Task: estimate the transition-state theory on optB88-vdW//r2SCAN+rVV10 result for the reaction N-H* + MoO2Cl2 → N-MoO2Cl* + HCl at a full inhibitor layer of acetylacetone (enol) (bound by Hacac + NH2* → C5H7O2* + NH3; 3.4 per nm²), less one molecule per cell, on amorphous Si3N4 with 4.3 NH2 and 4.3 NH per 100 Å² of surface (1.16 nm² surface unit cell, gas-phase pressure of 10 Pa) (remark: not checked against measurements; its edge-sharing tetrahedra may be unusually reactive; one patch of a glass that a learned potential made; the slab has a lower form; with estimated vibrations).
Answer: log10 of the net rate per site in s⁻¹, ignoring competing reactions (250 °C) -2.3, log10 of the net rate per site in s⁻¹, ignoring competing reactions (400 °C) -2.1 and log10 of the net rate per site in s⁻¹, ignoring competing reactions (550 °C) -1.9

Q: What does transition-state theory on ωB97M-V//r2SCAN+rVV10 with a CCSD(T) cluster correction give for the reaction O-H* + SiH4 → O-SiH3* + H2 (first ligand exchange) on amorphous SiO2 surface with an OH density of 4.1 nm⁻² (cell cross-section 1.45 nm² parallel to the surface) (remark: r2SCAN+rVV10 missed its lab check on barriers; one patch of a glass that a learned potential made)?
A: The log10 of the rate of crossing the barrier in s⁻¹ (from the gas at 1 Torr, per free site, 100 °C) is -17.0, the log10 of the rate of crossing the barrier in s⁻¹ (from the gas at 1 Torr, per free site, 200 °C) is -13.0, the log10 of the rate of crossing the barrier in s⁻¹ (from the gas at 1 Torr, per free site, 300 °C) is -10.4, the log10 of the rate of crossing the barrier in s⁻¹ (from the gas at 1 Torr, per free site, 400 °C) is -8.5, the log10 of the rate constant of crossing the barrier in s⁻¹ (from the adsorbed state, 100 °C) is -12.1 and the log10 of the rate constant of crossing the barrier in s⁻¹ (from the adsorbed state, 200 °C) is -7.2.

Task: estimate the r²SCAN result for brittle cleavage on a (10-10) plane containing an interstitial hydrogen layer in AlN (P63mc, no. 186) (hexagonal wurtzite, hydrogen sheet concentration 12.95 atoms per nm² or 2 for every primitive 2D cell, uncharged cell, split between atomic planes spaced 1.79 Å, each surface exposing both Al and N) (remark: not checked against measurements; may depend on the slab's thickness; the guests' form in the crystal is probably only metastable).
Answer: change in the relaxed work of separation per H atom (its segregation energy from the crystal to the new surface, negative if it embrittles) -2.22 eV, relative change in the relaxed work of separation (from the pure crystal's) -95.3 % and relaxed work of separation (both faces together) 0.229 J/m²

Q: What does r2SCAN+rVV10 give for a free-standing (011) film of 8 cation layers cut from monoclinic (P21/c) ZrO2 (bare) (remark: not checked against measurements)?
A: The mean bond length of O bound to 2 cations (at the surface) is 1.98 Å, the mean Bader charge of O bound to 2 cations (at the surface) is -1.21 e, the mean bond length of O bound to 3 cations (at the surface) is 2.14 Å and the mean Bader charge of O bound to 3 cations (at the surface) is -1.33 e.

Task: estimate the LAK on r2SCAN geometries result for a Ga atom (bonded to 4 O; 3.40 Å from the defect) at an O vacancy (charge +2; the missing O was bonded to 3 Ga; nearest metals Ga at 2.1 Å, Ga at 2.1 Å, Ga at 2.3 Å, Ga at 2.7 Å and Ga at 3.1 Å) in amorphous Ga2O3 (remark: such values missed their lab check; a learned potential made the glass).
Answer: quadrupole coupling C_Q of ⁷¹Ga -24.1 MHz

Q: What does RPBE ΔSCF on r2SCAN+rVV10 geometries give for a Ru atom (in C9H9O3Ru; bonded to 7 C) of the adsorbed product of the step Ru(dmbd)(CO)3 → C9H9O3Ru* + H* (Ru(dmbd)(CO)3 dissociates at a C-H bond of one of the diene's methyls; dmbd = 2,3-dimethylbutadiene) on O(2×2)/Ru(0001) surface with hcp-site O at 1/4 ML coverage (areal coverage of 0.99 per square nanometer) (remark: not checked against measurements; the product may have lower forms; less sure for a transition metal in a compound)?
A: The core-level Ru 3d5/2 binding-energy shift (relative to Ru bonded to 7 C in gaseous Ru(dmbd)(CO)3, after adding the adsorbate-free surface's work function) is -1.34 eV.

Task: estimate the scalar-relativistic r2SCAN result for a two-atom system of uncharged Se and Bi in free space (unrestricted formalism, lowest electronic state obtained).
Answer: net number of unpaired spins (0.35 Å apart) 1, net number of unpaired spins (0.4 Å apart) 3, net number of unpaired spins (0.45 Å apart) 3, net number of unpaired spins (0.5 Å apart) 3, net number of unpaired spins (0.6 Å apart) 3 and net number of unpaired spins (0.7 Å apart) 3

Task: estimate the r2SCAN+rVV10 result for polar o-Hf0.5Zr0.5O2 with 6.25% of the cations replaced by Ga and 1.56% of the O sites left vacant as compensation ((001) film, +1% biaxial strain, Hf15Zr15Ga2O63 SQS cell, homogeneous polarization switching via Pbcm with O crossing the cation planes) (remark: not checked against measurements).
Answer: switching barrier 152.0 meV per formula unit, energy of the reversed state relative to the start, with the dopants left in place 6.8 meV per formula unit and spontaneous polarization (half the charge switched along c) 72.4 μC/cm²

Task: estimate the HSE06 on r2SCAN geometries result for C_i at the 30° Si-core Shockley partial in the basal plane of SiC (P63mc, no. 186) (4H polytype, Burgers vector 1/3⟨1-100⟩, line along ⟨11-20⟩, glide plane (0001), core structure: glide set, with its core atoms paired along the line, one defect per 12.3 Å of line) (remark: not checked against measurements).
Answer: transition level above the bulk valence band (+1/0, in the bulk) 1.52 eV, transition level above the bulk valence band (0/-1, in the bulk) 2.58 eV and transition level above the bulk valence band (-1/-2, in the bulk) 2.69 eV

Q: What does r2SCAN-D4//ωB97X-D3(BJ) give for the gas-phase dissociative ionization e⁻ + Rh(EtCp)(CO)2 → Rh(CO)2⁺ + EtCp + 2 e⁻ (remark: not checked against measurements; a ground state's spin is unsure)?
A: The thermochemical threshold energy at 0 K is 11.71 eV.

Q: What does RPBE//rev-vdW-DF2 give for the decomposition of adsorbed SiCl2N(C(CH3)(NCH3))(CH3) to adsorbed SiClN(C(CH3)(NCH3))(CH3) and an adsorbed chlorine atom on the silicon-terminated (011) surface of IrSi (indexed with b < a < c)?
A: The activation barrier from the adsorbed reactant is 0.10 eV.

Q: What does r2SCAN+rVV10 with HSE06 band edges give for interstitial magnesium in cristobalite-like GeSe2 (I-42d, no. 122) (remark: a further charge may be stable; a lower state may be missing)?
A: The highest stable charge is 2 e and the lowest stable charge is 0.00 e.

Q: What does rev-vdW-DF2 give for the surface reaction SiF3CH3_ads → CH3_ads + SiF3_ads on tetragonal MoSi2(112), Si termination (remark: this method missed its lab check)?
A: The activation barrier from the adsorbed reactant is 1.58 eV and the energy of the transition state relative to the gas-phase reactant is 1.28 eV.

Q: What does scalar-relativistic r2SCAN give for a two-atom system of uncharged Rh and Ta in free space (lowest state found, φ defined by V(r) = (Z_1Z_2e²/4πε_0r)φ(r)) (remark: not checked against measurements)?
A: The screening function (0.35 Å apart) is 0.0805, the screening function (0.4 Å apart) is 0.0629, the screening function (0.45 Å apart) is 0.0491, the screening function (0.5 Å apart) is 0.0383, the screening function (0.6 Å apart) is 0.0245 and the screening function (0.7 Å apart) is 0.0162.

Q: What does a collision-limit estimate on ωB97M-V//PBE0-D3(BJ) give for the gas-phase reaction SnFCl3 → SnFCl2 + Cl (remark: not checked against measurements)?
A: The log10 of an upper bound on the high-pressure rate constant in s⁻¹ (200 °C) is -21.1, the log10 of an upper bound on the high-pressure rate constant in s⁻¹ (300 °C) is -14.4 and the log10 of an upper bound on the high-pressure rate constant in s⁻¹ (400 °C) is -9.6.

Task: estimate the ωB97M-V/SMD//B3LYP-D4 result for the third transition state in the aqueous cleavage of the B-N bond of B(OH)2-NHSiH3 (a cluster model of SiBN) by water (3 further explicit waters, in pure water, associative path; at this point: B-N breaks).
Answer: B-N Wiberg bond order (bond to the leaving group) 0.26, intrinsic atomic orbital charge on the central B 0.92 e and intrinsic atomic orbital charge on the leaving N -0.94 e

Task: estimate the optB88-vdW//rev-vdW-DF2 result for the reaction Mo(N(CH3)2)2* + H* → Mo(N(CH3)2)* + HN(CH3)2* on Mo(110) (remark: the same calculation in rev-vdW-DF2 missed its lab check; the saddle is only one stage's, and another may be higher; DFT didn't follow the whole path).
Answer: activation barrier from the separately adsorbed reactants 1.71 eV

Q: What does binary-encounter-Bethe (BEB) theory on Hartree-Fock orbitals with an ωB97M-V threshold give for gaseous GeF(OH)2 (name: fluorodihydroxogermanium) (remark: not checked against measurements)?
A: The peak total electron-impact ionization cross section is 6.95 Å² and the electron energy at the peak of the ionization cross section is 96 eV.

Task: estimate the harmonic transition-state theory on r2SCAN+rVV10//rev-vdW-DF2 result for the reaction Al(Me-amd)(CH3)2* → Al(Me-amd)(CH3)* + CH3* on Cu(111) (Me-amd: N,N'-dimethylacetamidinate) (remark: the same calculation in rev-vdW-DF2 missed its lab check on barriers).
Answer: log10 of the forward rate constant in s⁻¹ (200 °C) 9.3, log10 of the forward rate constant in s⁻¹ (300 °C) 10.1, log10 of the forward rate constant in s⁻¹ (400 °C) 10.6, log10 of the backward rate constant in s⁻¹ (300 °C, per site at unit coverages) 6.9 and log10 of the reaction probability per collision from the gas (300 °C) 0.0

Task: estimate the r²SCAN result for an O atom (bonded to 3 In, 1 Ga and 1 Zn; 3.86 Å from the defect) at an O vacancy (charge 0; the missing O was bonded to 1 In, 1 Ga and 2 Zn; nearest metals Zn at 1.5 Å, Ga at 2.0 Å, Zn at 2.3 Å, In at 2.9 Å and Ga at 3.3 Å) in am-InGaZnO4 (remark: such values missed their lab check; a learned potential made the glass).
Answer: quadrupole coupling C_Q of ¹⁷O 1.78 MHz and field-gradient asymmetry η 0.10

Q: What does B2GP-PLYP-D3(BJ)//ωB97X-D3(BJ) give for the gas-phase dissociative ionization e⁻ + BMe2(OtBu) → BMe2⁺ + OtBu + 2 e⁻ (remark: not checked against measurements)?
A: The thermochemical threshold energy at 0 K is 11.77 eV.

Q: What does r²SCAN give for H_i near the a-Al2O3/a-InGa3Zn2O8 interface (within amorphous InGa3Zn2O8, 6.4 Å off interface 1, attached to 1 O in charge state q = +1, to 2 Zn in charge state q = -1) (remark: one site in one model; one charge is only metastable; the glass itself may hold the carrier; the same calculation in HSE06 missed its lab check)?
A: The transition level above valence band of amorphous InGa3Zn2O8 (+1/-1) is 2.55 eV.

Q: What does scalar-relativistic Hartree-Fock give for a two-atom system of uncharged Zn and Pb in free space (unrestricted formalism, lowest electronic state obtained) (remark: unlike r2SCAN's)?
A: The net number of unpaired spins (0.35 Å apart) is 4.

Task: estimate the transition-state theory on optB88-vdW//r2SCAN+rVV10 (no better than guessing on published processes) result for the initial uptake of bis(acetylacetonato)dioxomolybdenum after the inhibitor aniline (100 Pa; a layer with a one-molecule gap in each cell wherever it stays) on pristine Mo(110) compared with an amorphous Si3N4 surface carrying 4.3 NH2 and 4.3 NH groups per nm² (10 Pa precursor partial pressure) (remark: r2SCAN+rVV10 missed its lab check on sticking probabilities; first steps on ideal surfaces, not a film's selectivity; one patch of a glass that a learned potential made; the slab has a lower form; this approach missed its lab check on selectivity; uptake on Mo(110) may be too high; uptake on Si3N4 may be too low).
Answer: log10 of the uptake rate on Mo(110) over that on Si3N4 (150 °C) 0.1, log10 of the uptake rate on Mo(110) over that on Si3N4 (250 °C) 0.8 and log10 of the uptake rate on Mo(110) over that on Si3N4 (350 °C) 1.7

Task: estimate the ωB97M-V/SMD//B3LYP-D4 result for the aqueous oxidation of the Si-H bond of Si(SiH3)3-H (a cluster model of silicon) by H2SO5 (3 further explicit waters, etchant at 1 mol/L, its parts already together, one-step oxidation) (remark: this method missed its lab check; probably too high, as this functional overestimates saddles with a long O-O bond).
Answer: electronic energy of the transition state relative to the separated reactants (Si-O forms, H-O forms, Si-H breaks, O-O breaks and H transfer) 95.7 kJ/mol

Task: estimate the scalar-relativistic MP2 result for an isolated pair of neutral Ar and Xe atoms (lowest electronic state found, relative to the separate atoms) (remark: the same calculation in r2SCAN missed its lab check on noble gases' repulsion below 80 eV).
Answer: interaction energy (2.6 Å apart) 1.376 eV, interaction energy (2.8 Å apart) 0.685 eV, interaction energy (3 Å apart) 0.321 eV, interaction energy (3.25 Å apart) 0.106 eV, interaction energy (3.5 Å apart) 0.020 eV and interaction energy (3.75 Å apart) -0.010 eV

Q: What does PBE0-D3(BJ)/SMD//B3LYP-D4 give for the splitting of the silicon–bromine bond of Si(SiH3)3–Br (a cluster mimicking silicon etched with a halogen) by solvent water with assistance from NH3 (with 3 extra explicit water molecules and 1 M etchant, via an associative route other than the lowest route identified) (remark: this method missed its lab check; rough, as a constrained structure stands in for a saddle)?
A: The Gibbs energy barrier at 25 °C (largest rise from the reactants or any minimum reached first) is 33.0 kJ/mol.

Q: What does PBE0-D3(BJ) give for gaseous YCl2(NEt2)?
A: The Y-Cl distance (centre to ligand) is 2.471 Å, the Y-N distance (centre to ligand) is 2.111 Å, the intrinsic atomic orbital charge on the central Y is 1.27 e and the Bader charge on the central Y is 2.12 e.

Q: What does r2SCAN+rVV10 give for a shorted capacitor of polar (Pca21) Hf0.5Zr0.5O2 (001) between Si-ended MoSi2(001) electrodes (8 cation planes thick, ordered alloy, tetragonal MoSi2 strained to fit the film, abrupt single-domain model, polarization counted from cubic fluorite, polarized from bottom to top, with one O vacancy in the outermost layer at the bottom interface, one per 53 Å², neutral cell, planes counted from the interface that the polarization points away from) (remark: not checked against measurements)?
A: The mean cation Bader charge in cation plane 7 is 2.66 e and the mean cation Bader charge in cation plane 8 is 2.40 e.

Task: estimate the r2SCAN+rVV10 result for a cluster of 2 Cu atoms on the 2×1-reconstructed Ge(100) surface with one H adsorbed on each dimer atom (most stable three-dimensional or standing geometry).
Answer: shortest Cu-Cu distance within the cluster 2.22 Å, shortest distance to a surface Ge atom 2.35 Å, net Bader charge on the cluster -0.10 e, net Hirshfeld spin moment on the cluster 0.0 μB and adhesion energy against the free cluster frozen in this shape (positive if bound) 1.94 eV

Q: What does r2SCAN+rVV10 give for the reaction Ru(chd)(CO)3 → Ru(chd)(CO)2* + CO* (Ru(chd)(CO)3 = tricarbonyl(1,3-cyclohexadiene)ruthenium) at a full inhibitor layer of pyridine (bound by pyridine → C5H4N* + ½ H2; 4.5 per nm²), less one molecule per cell, on TiN(100) (clean surface) (cell footprint 1.78 nm²)?
A: The Bader charge of the reacting Ti atom at the transition state is 1.95 e, the Bader charge of the reacting Ru atom at the transition state is 0.78 e and the Bader charge of the reacting C atom at the transition state is 1.10 e.

Task: estimate the r2SCAN ΔSCF on r2SCAN+rVV10 geometries result for a Si atom (bonded to 4 O, and to 2 O of the surface) of intact adsorbed Si(OEt)4 on hydroxylated m-HfO2(-111) with terminal and bridging OH coverages of 2.3 and 2.3 nm⁻² (areal coverage of 0.76 per square nanometer) (remark: not checked against measurements).
Answer: core-level Si 2p3/2 binding-energy shift (relative to Si bonded to 4 O in gaseous Si(OEt)4) -0.06 eV, initial-state part of the Si 2p3/2 shift (relative to Si bonded to 4 O in gaseous Si(OEt)4) 1.40 eV and final-state (screening) part of the Si 2p3/2 shift (relative to Si bonded to 4 O in gaseous Si(OEt)4) -1.46 eV